Simulation summary

According to r2SCAN, an As dangling bond (backed by one Al, one Ga and one In) with added Cl near the interface of Al2O3 on As-terminated In0.5Ga0.5As(001) (0.8 Å into In0.5Ga0.5As from its As-terminated (001) underside, which forms interface 2 with Al2O3) (remark: one site in one model; one charge is only metastable; a lower structure may be missing; the passivant doesn't stay bonded at the defect; includes a wider rearrangement of the stack; the defect moves or rebonds away from this site; the same calculation in HSE06 missed its lab check) has a transition level above valence band of In0.5Ga0.5As (-1/-2) of -0.11 eV.